Crystal & Theory & Remark & Terrace diffusion hop rate per path at 25 °C [s⁻¹] & Terrace diffusion hop rate per path at 100 °C [s⁻¹] & Terrace diffusion hop rate per path at 250 °C [s⁻¹] \\
\hline
lone rhodium adatom at an A step on Rh(111) whose edge has silicon in every second site & transition-state theory on PBEsol & the same calculation in r2SCAN+rVV10 missed its lab check on barriers; the adatom is metastable, as it's lower once it enters or rearranges the surface; the added element's arrangement is assumed & 3.6e+09 & 1.3e+10 & 5.6e+10 \\